Simulation summary

HCOOH* → COOH* + H* on Mo(110) precovered with 1.8 CH₂CHCHCH₂/nm², 1.12 nm² of surface per periodic cell by rev-vdW-DF2 (remark: the layer has a lower arrangement that the search missed; the barrier may be too high, as the path starts above the reactants' lowest state) → C-H separation at the saddle point for the dissociating bond 1.43 Å, ν‡ (magnitude of the imaginary frequency, fixed slab) 592 cm-1, total net Bader charge of the adsorbed species in the TS geometry -1.03 e, ZPE(TS) − ZPE(reactant state) -0.14 eV
the reaction CH2CHCHCH2* → CH2CHCHCH* + H* on Al-terminated Ni2Al3(10-11) by rev-vdW-DF2 → C-H separation at the saddle point for the dissociating bond 1.62 Å, ν‡ (magnitude of the imaginary frequency, fixed slab) 1135 cm-1, total net Bader charge of the adsorbed species in the TS geometry -2.32 e, ZPE(TS) − ZPE(reactant state) -0.24 eV
the reaction CH3CH2CH* → CH3CH2C* + H* on Al-terminated D023-ZrAl3(110) by rev-vdW-DF2 → C-H separation at the saddle point for the dissociating bond 1.72 Å, ν‡ (magnitude of the imaginary frequency, fixed slab) 913 cm-1, total net Bader charge of the adsorbed species in the TS geometry -2.04 e, ZPE(TS) − ZPE(reactant state) -0.16 eV
the reaction Ru(tmm)(CO)3* → Ru(CH2C(CH)CH2)(CO)3* + H* on Al-terminated RuAl(100) precovered with 16.1 H per nm², 1.61 nm² cell, tmm: trimethylenemethane by rev-vdW-DF2 → C-H separation at the saddle point for the dissociating bond 1.69 Å, ν‡ (magnitude of the imaginary frequency, fixed slab) 840 cm-1, total net Bader charge of the adsorbed species in the TS geometry -2.09 e, ZPE(TS) − ZPE(reactant state) -0.21 eV
the reaction CHC* → C2* + H* on Si/Ti-terminated C54-TiSi2(131) (axes a < b < c) by rev-vdW-DF2 → C-H separation at the saddle point for the dissociating bond 1.62 Å, ν‡ (magnitude of the imaginary frequency, fixed slab) 1042 cm-1, total net Bader charge of the adsorbed species in the TS geometry -2.36 e, ZPE(TS) − ZPE(reactant state) -0.13 eV
reaction NiCp(NO)* → Ni(cyclo[CCHCHCHCH])(NO)* + H* on Si-terminated NiSi2(111) precovered with 7.8 H per nm², 1.15 nm² of surface per periodic cell by rev-vdW-DF2 (remark: the surface itself rearranges; the layer rearranges into a higher form than its reference, and a lower one may exist) → C-H separation at the saddle point for the dissociating bond 1.51 Å, ν‡ (magnitude of the imaginary frequency, fixed slab) 1333 cm-1, total net Bader charge of the adsorbed species in the TS geometry -2.15 e, ZPE(TS) − ZPE(reactant state) -0.18 eV
the reaction Ru(cymene)(tmm)* + O* → Ru(cyclo[C(C(CH3)2)CHCHC(CH3)CHCH])(tmm)* + OH* on Ru(0001) precovered with 5.0 O per nm², 1.59 nm² cell, cymene: p-cymene, tmm: trimethylenemethane by rev-vdW-DF2 → C-H separation at the saddle point for the dissociating bond 1.56 Å, H-O bond length in the transition state (forming bond) 1.08 Å, ν‡ (magnitude of the imaginary frequency, fixed slab) 207 cm-1, total net Bader charge of the adsorbed species in the TS geometry -0.18 e, ZPE(TS) − ZPE(reactant state) -0.13 eV
reaction Rh(EtCp)(cod)* → Rh(cyclo[C(CHCH3)CHCHCHCH])(cod)* + H* on Rh(211) precovered with 7.3 CO per nm², 1.78 nm² cell, cod: 1,5-cyclooctadiene by rev-vdW-DF2 (remark: the barrier may be too high, as the path starts above the reactants' lowest state) → C-H separation at the saddle point for the dissociating bond 1.46 Å, ν‡ (magnitude of the imaginary frequency, fixed slab) 515 cm-1, total net Bader charge of the adsorbed species in the TS geometry 0.48 e, ZPE(TS) − ZPE(reactant state) -0.22 eV
decomposition step of surface-bound cyclic C(CH₂CH₃)CH₂CH₂CH₂CH to cyclic C(CH₂CH₃)CH₂CH₂CHCH plus adsorbed H on Co/Si-terminated CoSi₂(110) by rev-vdW-DF2 → C-H separation at the saddle point for the dissociating bond 1.56 Å, ν‡ (magnitude of the imaginary frequency, fixed slab) 759 cm-1, total net Bader charge of the adsorbed species in the TS geometry -0.73 e, ZPE(TS) − ZPE(reactant state) -0.16 eV
reaction Ir(C2H4)2(acac)* → Ir(CH3C(O)CC(CH3)O)(C2H4)2* + H* on Ir(211) precovered with 1.6 acac per nm², 1.82 nm² cell, acac: acetylacetonate by rev-vdW-DF2 (remark: the layer has a lower arrangement that the search missed; the layer rearranges into a higher form than its reference, and a lower one may exist; the search may have missed a lower arrangement of the layer) → C-H separation at the saddle point for the dissociating bond 1.53 Å, ν‡ (magnitude of the imaginary frequency, fixed slab) 808 cm-1, total net Bader charge of the adsorbed species in the TS geometry -0.12 e, ZPE(TS) − ZPE(reactant state) -0.17 eV
CHCHCCHCH* → CHCHCCHC* + H* step on a η2-CuAl(001) slab with Al/Cu termination, Miller indices referred to axes b < c < a by rev-vdW-DF2 → C-H separation at the saddle point for the dissociating bond 1.93 Å, ν‡ (magnitude of the imaginary frequency, fixed slab) 656 cm-1, total net Bader charge of the adsorbed species in the TS geometry -2.82 e, ZPE(TS) − ZPE(reactant state) -0.17 eV
elementary step HCHO* + * → HCO* + H* on NiAl(100) with Al termination by rev-vdW-DF2 → C-H separation at the saddle point for the dissociating bond 1.79 Å, ν‡ (magnitude of the imaginary frequency, fixed slab) 574 cm-1, total net Bader charge of the adsorbed species in the TS geometry -1.68 e, ZPE(TS) − ZPE(reactant state) -0.16 eV
dissociation of adsorbed CH₃CO into adsorbed CH₂CO and H on Pt(111) by rev-vdW-DF2 → C-H separation at the saddle point for the dissociating bond 1.47 Å, ν‡ (magnitude of the imaginary frequency, fixed slab) 729 cm-1, total net Bader charge of the adsorbed species in the TS geometry 0.10 e, ZPE(TS) − ZPE(reactant state) -0.15 eV
reaction Cu(Me-amd)* → Cu(CH3NC(CH3)NCH2)* + H* on Al-terminated θ-CuAl2(001) precovered with 6.2 C2H5 per nm², 1.46 nm² cell, Me-amd: N,N'-dimethylacetamidinate by rev-vdW-DF2 (remark: the layer has a lower arrangement that the search missed; the surface itself rearranges; the layer rearranges into a higher form than its reference, and a lower one may exist) → C-H separation at the saddle point for the dissociating bond 1.55 Å, ν‡ (magnitude of the imaginary frequency, fixed slab) 1078 cm-1, total net Bader charge of the adsorbed species in the TS geometry -1.61 e, ZPE(TS) − ZPE(reactant state) -0.21 eV
reaction iPr-dad* + O* → CH3CH(CH3)NCHCHNC(CH3)CH3* + OH* on Ni(111), iPr-dad: 1,4-diisopropyl-1,4-diazabutadiene by rev-vdW-DF2 → C-H separation at the saddle point for the dissociating bond 1.38 Å, H-O bond length in the transition state (forming bond) 1.22 Å, ν‡ (magnitude of the imaginary frequency, fixed slab) 1418 cm-1, total net Bader charge of the adsorbed species in the TS geometry -1.21 e, ZPE(TS) − ZPE(reactant state) -0.18 eV
the reaction CH3N(CH)CH2CN(CH)CH3* → CH3N(C)CH2CN(CH)CH3* + H* on Co(0001) by rev-vdW-DF2 (remark: the program warned about an electronic state) → C-H separation at the saddle point for the dissociating bond 1.50 Å, ν‡ (magnitude of the imaginary frequency, fixed slab) 646 cm-1, total net Bader charge of the adsorbed species in the TS geometry -1.04 e, ZPE(TS) − ZPE(reactant state) -0.12 eV
cyclo[CH(O)CHCHCHCHCH]* + O* → cyclo[CCHCH(O)CHCHCH]* + OH* on W(110) by rev-vdW-DF2 → C-H separation at the saddle point for the dissociating bond 1.62 Å, H-O bond length in the transition state (forming bond) 1.22 Å, ν‡ (magnitude of the imaginary frequency, fixed slab) 1469 cm-1, total net Bader charge of the adsorbed species in the TS geometry -2.70 e, ZPE(TS) − ZPE(reactant state) -0.15 eV
surface reaction Ti(CH₃)Cl₃* → Ti(CH₂)Cl₃* + H* on aluminum-terminated Al₃Ti(110) precovered with 3.6 CH₃CH(CH₂)CH₃/nm², 1.4 nm² of surface per periodic cell by rev-vdW-DF2 (remark: a lower path may have been missed) → C-H separation at the saddle point for the dissociating bond 1.67 Å, ν‡ (magnitude of the imaginary frequency, fixed slab) 1207 cm-1, total net Bader charge of the adsorbed species in the TS geometry -1.16 e, ZPE(TS) − ZPE(reactant state) -0.20 eV
cyclo[CH₂CH₂CH₂CH₂CH₂CH]* ⟶ cyclo[CH₂CH₂CH₂CH₂CHCH]* + H* on Mo₅Si₃(110) with Si termination by rev-vdW-DF2 (remark: the barrier may be too low, as DFT didn't follow the whole path) → C-H separation at the saddle point for the dissociating bond 1.67 Å, ν‡ (magnitude of the imaginary frequency, fixed slab) 559 cm-1, total net Bader charge of the adsorbed species in the TS geometry -0.90 e, ZPE(TS) − ZPE(reactant state) -0.18 eV
reaction CoCp2* → Co(cyclo[CCHCHCHCH])(Cp)* + H* on Co/Si-terminated CoSi(100) precovered with 5.1 CH3 per nm², 1.56 nm² of surface per periodic cell by rev-vdW-DF2 → C-H separation at the saddle point for the dissociating bond 1.51 Å, ν‡ (magnitude of the imaginary frequency, fixed slab) 692 cm-1, total net Bader charge of the adsorbed species in the TS geometry 0.15 e, ZPE(TS) − ZPE(reactant state) -0.11 eV